Mg4P6N12S (No. 217)
functional: r2SCAN
electronic part of the relative permittivity (εel): 3.69
ionic dielectric constant ε_ion: 3.71
refractive index: 1.92
birefringence: 0.000
below-gap reflectance: 0.099
electronic contribution to the polarizability: 32.1 Å³ per formula unit